First-principles data

* T-YTaO4, (114) facet: DFT-r2SCAN surface energy 1.17 J m-2
* PtZn3 (space group P63/mmc), (10-13) surface: DFT-r2SCAN surface energy 1.10 J m-2
* TiGe (space group Pnma), (210) facet: DFT-PBEsol surface energy 1.31 J m-2
* La23TcO25(O2)11F (space group Pm), (10-1) facet: DFT-r2SCAN (remark: perhaps lowered by a distortion) surface energy 0.64 J m-2
* Ni3Sn-type LaAl3 (space group P63/mmc), (10-11) surface: DFT-r2SCAN surface energy 1.23 J m-2
* GdBi11O12(SO3)6 (space group P1), (010) facet: DFT-r2SCAN (remark: perhaps lowered by a distortion) surface energy 0.44 J m-2
* LiSbO3 (space group Pnna), (011) facet, different surface termination: DFT-r2SCAN surface energy 1.19 J m-2
* WCoB3 (space group Cmcm), (101) facet, nonmagnetic calculation: DFT-r2SCAN surface energy 1.51 J m-2
* Ti2RuBe (space group P4/mmm), (101) facet: DFT-r2SCAN surface energy 2.72 J m-2
* HfTi4N5 (space group R-3m), (01-18) facet: DFT-r2SCAN surface energy 1.76 J m-2
* Ni2GeAs (space group P-6m2), (10-11) facet, nonmagnetic calculation: DFT (LDA) surface energy 1.33 J m-2
* La2WO6 (space group Ccce), (110) facet: DFT-r2SCAN surface energy 0.84 J m-2
* Cu2Mo4O13 (space group P2/c), (012) surface: DFT-r2SCAN (remark: perhaps lowered by a distortion) surface energy 0.45 J m-2
* TiWN2 (space group P-6m2), (10-10) facet: DFT-r2SCAN surface energy 2.73 J m-2
* CuHg2AlSe4 (space group I-4), (102) facet: r²SCAN+rVV10 (remark: may be polar) surface energy 0.57 J m-2
* Zr2TaC2 (space group C2/c), (11-1) facet: DFT-r2SCAN surface energy 2.36 J m-2